Simulation summary

| Compound | Space group | System | Theory | Remark | Result |
|---|---|---|---|---|---|
| β-Ga2O3 | C2/m | Fe incorporated on the Ga sublattice, charge -1, spin 2, on the Ga site with 6 O at a mean 2.00 Å, about Cs symmetry, nucleus: Ga with 4 O at 1.80 to 1.88 Å, 3.28 Å from the atom with the most spin, mean of 2 alike | PBEsol on HSE06 geometries | rough, as it's sensitive to the k-mesh; the isotropic part lacks core polarization | gallium-69 contact hyperfine constant 8.54 MHz; axial hyperfine coupling constant b of ⁶⁹Ga (with A∥ = a + 2b) 0.53 MHz |
| boron interstitial embedded in the layer of an unsupported 1T-PtSe2 monolayer | - | - | rev-vdW-DF2 | not checked against measurements | E_f^0 referenced to α-boron 1.24 eV |